Computed values

Q: What does PET-OMat-S (machine-learned potential) give for RbAuS2 [P4/mbm]?
A: The stiffness matrix element C44 is 6.31 GPa, the ν_VRH is 0.307, the vL (polycrystal) is 2.708 km s⁻¹, the isotropic aggregate VS is 1.429 km s⁻¹ and the ΘD (elastic) is 156.7 K.

Q: What does DFT-PBEsol give for GeSc2Te4 [I-4]?
A: The stiffness matrix element C44 is 4.54 GPa, the ν_VRH is 0.398, the vL (polycrystal) is 2.384 km s⁻¹, the isotropic aggregate VS is 0.983 km s⁻¹ and the ΘD (elastic) is 101.3 K.

Task: estimate the DFT-r2SCAN result for V2MoMn [Fm-3m].
Answer: stiffness matrix element C44 76.31 GPa, ν_VRH 0.316, vL (polycrystal) 6.861 km s⁻¹, isotropic aggregate VS 3.558 km s⁻¹ and ΘD (elastic) 504.1 K

Q: What does EAM (force field) give for Ag2Cu7 [P-31m]?
A: The stiffness matrix element C44 is 19.15 GPa, the ν_VRH is 0.423, the vL (polycrystal) is 3.840 km s⁻¹, the isotropic aggregate VS is 1.405 km s⁻¹ and the ΘD (elastic) is 200.2 K.

Q: What does PET-OMAD-S (machine-learned potential) give for Cs4BeAs2 [R-3m]?
A: The stiffness matrix element C44 is 4.15 GPa, the maximum zone-centre vibrational frequency of the computational cell is 760.3 1/cm, the ν_VRH is 0.325, the vL (polycrystal) is 2.331 km s⁻¹, the isotropic aggregate VS is 1.187 km s⁻¹ and the ΘD (elastic) is 114.7 K.

Q: What does SevenNet-0 (machine-learned potential) give for Sr2SbBr [I41/amd]?
A: The stiffness matrix element C44 is 9.02 GPa, the ν_VRH is 0.349, the vL (polycrystal) is 3.783 km s⁻¹, the isotropic aggregate VS is 1.822 km s⁻¹ and the ΘD (elastic) is 184.2 K.

Q: What does SevenNet-0 (machine-learned potential) give for Y2RhAl4Ge2 [I4/mmm]?
A: The stiffness matrix element C44 is 15.85 GPa, the ν_VRH is 0.388, the vL (polycrystal) is 4.795 km s⁻¹, the isotropic aggregate VS is 2.051 km s⁻¹ and the ΘD (elastic) is 256.9 K.

Task: estimate the PET-OMAD-S (machine-learned potential) result for Ti4WGe3 [I4/mcm].
Answer: stiffness matrix element C44 32.30 GPa, ν_VRH 0.317, vL (polycrystal) 5.433 km s⁻¹, isotropic aggregate VS 2.814 km s⁻¹ and ΘD (elastic) 377.4 K